Calculated properties

r²SCAN gives the (10$\bar{1}$2) surface of hexagonal hafnium aluminum carbide Hf$_4$AlC$_3$ (#194) a WF of 3.57 eV.

r²SCAN gives the (213) surface of tetragonal intermetallic CoZn$_3$ (#139) a WF of 4.38 eV.

r²SCAN predicts that the (20$\bar{2}$1) surface of hexagonal scandium silicide Sc$_3$Si$_5$ (#189) has a WF of 4.03 eV.

r²SCAN predicts that the (001) surface of orthorhombic nickel zinc phosphide Ni$_2$ZnP (#62) (NM calculation) has a WF of 4.73 eV.

r²SCAN predicts that the (21$\bar{3}$0) surface of hexagonal intermetallic Pa$_2$PtAl$_3$ (#194) has a WF of 3.48 eV.

r²SCAN gives the (11$\bar{2}$0) surface of trigonal intermetallic Ti$_3$Tc$_2$Pd (#164) a WF of 4.52 eV.

r²SCAN gives the (20$\bar{2}$1) surface of trigonal intermetallic Ti$_3$Mn$_2$Rh (#164) a WF of 3.65 eV.

r²SCAN predicts that the (010) surface of monoclinic intermetallic Tb$_2$Ir$_2$In (#15) has a WF of 3.63 eV.

r²SCAN gives the (110) surface of CsCl-type TiTc a WF of 4.55 eV.

GGA-PBEsol predicts that the (011) surface of orthorhombic scandium bismuth telluride Sc$_2$BiTe (#57) has a WF of 3.65 eV.

r²SCAN predicts that the (110) surface of orthorhombic intermetallic FeNi$_5$Al$_2$ (#65) has a WF of 4.35 eV.

GGA-PBEsol predicts that the (201) surface of orthorhombic ordered Ta$_{0.25}$Nb$_{0.75}$C (#65) has a WF of 3.75 eV.

GGA-PBEsol predicts that the (112) surface of orthorhombic cobalt nickel germanide Co$_2$NiGe$_2$ (#51) (NM calculation) has a WF of 4.71 eV.

GGA-PBEsol predicts that the (110) surface of orthorhombic scandium hafnium selenide Sc$_2$HfSe$_4$ (#65) has a WF of 2.37 eV.

r²SCAN gives the (110) surface of orthorhombic intermetallic Ti$_2$Sn$_3$ (#64) a WF of 3.91 eV.

r²SCAN predicts that the (011) surface of ScTi2N2 (Immm) has a WF of 3.71 eV.

r²SCAN predicts that the (0001) surface of hexagonal cobalt silicide Co$_3$Si (#194) has a WF of 4.95 eV.

r²SCAN gives the (001) surface of tetragonal potassium copper silicide KCu$_9$Si$_4$ (#140) a WF of 3.21 eV.

r2SCAN+rVV10 predicts that the (110) surface of cubic intermetallic PdIn$_2$ (#225) has a WF of 4.42 eV.

GGA-PBEsol predicts that the (130) surface of orthorhombic Ti$_3$AsN (#63) has a WF of 3.85 eV.

r²SCAN gives the (111) surface of WMo (Cmmm) a WF of 4.71 eV.

r²SCAN predicts that the (201) surface of maslovite (BiPtTe) has a WF of 4.65 eV.

r²SCAN gives the (01$\bar{1}$1) surface of trigonal cobalt copper antimonide CoCuSb$_2$ (#164) a WF of 4.53 eV.

r²SCAN predicts that the (0001) surface of trigonal intermetallic Co$_2$Ga$_3$ (#164) has a WF of 4.73 eV.

r2SCAN+rVV10 gives the (110) surface of fluorite-type CoSi$_2$ (#225) (NM calculation) a WF of 5.05 eV. As measured, CoSi2 (Fm-3m) has a work function of 4.62 eV (polycrystal).

GGA-PBEsol gives the (101) surface of MnP-type PdGe (#62) a WF of 4.80 eV.

r²SCAN gives the (111) surface of Cr2AlB2 (Cmmm) a WF of 4.73 eV.

r²SCAN gives the (001) surface of monoclinic Sc$_5$GeSe$_5$ (#12) a WF of 4.31 eV.

r²SCAN gives the (103) surface of tetragonal intermetallic Rh$_2$CdGa (#123) a WF of 4.40 eV.

r²SCAN predicts that the (31$\bar{1}$) surface of monoclinic intermetallic Ni$_2$Rh$_3$ (#12) has a WF of 4.94 eV.

r²SCAN predicts that the (10$\bar{1}$1) surface of hexagonal intermetallic LaAu$_2$ (#191) has a WF of 3.29 eV.

r2SCAN+rVV10 predicts that the (112) surface of ZrRhCu2 (I4/mmm) has a WF of 4.54 eV.